First-principles data

LaLu3Te4F4 in Imm2 by DFT (r2SCAN) → enthalpy of formation -2.75 eV per atom